* Co2BiYSe5 (P21/m): r²SCAN+rVV10 ΔEf -0.81 eV atom⁻¹